Calculated properties

## Sn2Ge3 (R3m)
optB88-vdW results
theoretical energy band gap: 0.00 eV

## Pb5Sn3 (P-43m)
revTPSS results
volume: 39.3 Å3/atom